DFT results

Formula & Symmetry & Functional & Density [g/cm³] & Energy above competing phases [meV/atom] & Cohesive energy [eV/atom] & States at Fermi level [per eV per atom] \\
\hline
SrPd2Sn2 & P21/m & r2SCAN & 7.67 & -47 & 4.05 & 0.48 \\
Sc8N5 & R-3m & r2SCAN & 3.81 & 43 & 5.97 & 0.54 \\